DFT results

monoclinic zirconia, Ge–La defect pair (Ge_{Zr}–La_{Zr}), charge 0, spin 1/2, about C1 symmetry, nucleus: Zr with 7 O at 2.02 to 2.37 Å, 2.13 Å from the atom with the most spin | DD-PBE0 on HSE06 geometries (remark: a lower, rearranged state exists; the isotropic part lacks core polarization) | ⁹¹Zr dipolar hyperfine term T (A∥ = a_iso + 2T): -0.69 MHz
ordered Hf0.5Zr0.5O2 in Pc, monoclinic, Si–W defect pair (Si_{Hf}–W_{Hf}), polar orthorhombic phase, Hf and Zr in alternate (001) planes, charge 0, spin 1, about C1 symmetry, nucleus: Zr with 7 O at 2.11 to 2.30 Å, 3.36 Å from the atom with the most spin | DD-PBE0 on HSE06 geometries (remark: hardly checked against measurements for such a metal; the isotropic part lacks core polarization) | ⁹¹Zr dipolar hyperfine term T (A∥ = a_iso + 2T): -0.51 MHz